Calculated properties

* ZnPSeS$_2$ (C2/m, #12): rVV10 (remark: without LO-TO splitting) highest Γ-point phonon frequency 523 cm⁻¹
* MoTaSi(010) surface (Ima2, #46), 6.0 Å slab: HISS calculated energy band gap 0.00 eV
* VMnB$_6$ (Cm, #8): MACE-MPA-0 (machine-learned potential) shear sound speed (polycrystalline) 6.254 km/s, Θ$_D$ (elastic) 1050 K
* Rh$_6$HfSi$_4$ (P$\bar{6}$m2, #187), Ru replacing Rh ($\mathrm{Ru_{Rh}}$) (5-fold site), 1 of 18 replaced: r²SCAN density of states N(E) averaged over approximately E$_F$ ± 0.4 eV 0.385 states/eV per atom
* Au$_2$Ba$_8$P(110) surface (C2/m, #12), 15.9 Å slab: GGA-PBEsol calculated energy band gap 0.00 eV
* PtTa2Se6 (C2/m): r2SCAN+rVV10 ΔH$_f$ -0.78 eV per atom
* SrGeTeO$_6$(11$\bar{2}$0) surface (P312, #149), 7.6 Å slab: r²SCAN surface energy σ 1.32 J/m^2
* Cd3STe2 (P3m1), (11-20) surface, 8.9 Å film: PET-OMAD-S (machine-learned potential) surface energy σ 0.22 J/m^2
* Y3PtPd2In3 (P-62m), (10-10) surface, 13.1 Å film: MACE-MPA-0 (machine-learned potential) surface energy σ 1.11 J/m^2
* Al$_2$La$_2$Ge (Cmcm, #63): rMS-RPBEl (remark: doubtful: it includes the strain energy of another functional's geometry) ΔH$_f$ -0.67 eV per atom
* Mo2As3 (P21/m): GGA-PBEsol average volume per atom 17.4 Å^3/atom
* TiMn2S6 (C2/m): rVV10 wavenumber of the lowest-lying optical phonon at the Brillouin zone centre (negative if imaginary) -83.35 cm⁻¹
* Mn2FeAl3 (P4/mmm): SevenNet-0 (machine-learned potential) bulk modulus B$_0$ 150 GPa
* Zr$_3$HfSTe$_7$ (P3m1, #156), neutral vacancy on the Zr sublattice ($\mathrm{V_{Zr}}$) (site 2 of 3), 48-site supercell: optPBE-vdW density of states N(E) averaged over approximately E$_F$ ± 0.4 eV 0.376 states/eV per atom
* Ta2MoWIr6Co6 (Imm2): MACE-MPA-0 (machine-learned potential) average volume per atom 13.6 Å^3/atom
* Sc$_5$NO$_5$(100) surface (C2/m, #12), 14.0 Å slab: HSE WF 2.50 eV